DFT results

low-density amorphous structure of InGaZnO$_4$ at 4.75 grams per cubic centimetre, Ga atom (with a share of the trapped electrons; neighbours O at 1.82, 1.88 and 1.90 Å; nearest metal Zn at 2.59 Å; 1.62 Å from the defect) at an O vacancy (charge 0; the missing O was bonded to 2 Ga and 1 Zn; nearest metals Zn at 1.3 Å, Ga at 1.6 Å, Ga at 1.7 Å, Ga at 3.5 Å and In at 3.8 Å) / r2SCAN meta-GGA (remark: a learned potential made the glass) / gain of s electrons in the atom's sphere (relative to the same atom without the defect): 0.05
amorphous oxide of In and Zn in the atomic ratio 1:1, In atom (with a share of the trapped electrons; neighbours O at 2.10, 2.13, 2.19 and 2.21 Å; nearest metal Zn at 2.91 Å; 2.13 Å from the defect) at an O vacancy holding one H (charge -1; as H on metal; the missing O was bonded to 4 In; nearest metals In at 1.9 Å, In at 2.1 Å, In at 2.3 Å, In at 2.6 Å and Zn at 3.1 Å) / r2SCAN meta-GGA (remark: a learned potential made the glass; it may ionize in a larger cell; metals trap two of the electrons, and in HSE06 such forms are almost never as stable as charge +1) / gain of s electrons in the atom's sphere (relative to the same atom without the defect): 0.05
amorphous In-Ga-Zn oxide (In:Ga:Zn = 1:3:2), In atom (with a share of the trapped electrons; neighbours O at 2.05, 2.23, 2.37 and 2.63 Å; nearest metal In at 2.90 Å; 1.44 Å from the defect) at an O vacancy holding one H (charge -1; as H on metal; the missing O was bonded to 2 In and 1 Ga; nearest metals In at 1.4 Å, In at 1.8 Å, Ga at 2.3 Å, Zn at 3.4 Å and Zn at 3.4 Å) / r2SCAN meta-GGA (remark: a learned potential made the glass; metals trap two of the electrons, and in HSE06 such forms are almost never as stable as charge +1) / gain of s electrons in the atom's sphere (relative to the same atom without the defect): 0.19
amorphous InGaZnO_x (In/Ga/Zn molar ratio 2/1/2), Ga atom (with a share of the trapped electrons; neighbours O at 1.88, 1.90 and 1.96 Å; nearest metal In at 2.73 Å; 1.24 Å from the defect) at an O vacancy (charge 0; the missing O was bonded to 1 In and 2 Ga; nearest metals Ga at 1.2 Å, In at 1.9 Å, Ga at 2.1 Å, Ga at 3.3 Å and Zn at 3.4 Å) / r2SCAN meta-GGA (remark: a learned potential made the glass; it may ionize in a larger cell) / gain of s electrons in the atom's sphere (relative to the same atom without the defect): 0.11